First-principles data

trigonal Co<sub>2</sub>Pd<sub>3</sub>Ni (P3m1), (11-20)-oriented surface, film thickness 5.3 Å
functional: DFT-r2SCAN
surface energy: 1.89 J/m^2

B-diniobium pentoxide (C2/c), Zr<sub>Nb</sub> center, site fraction 1/8
functional: optB86b-vdW
remark: doubtful: it includes the strain energy of another functional's geometry
substitution energy E<sub>sub</sub>: 0.70 eV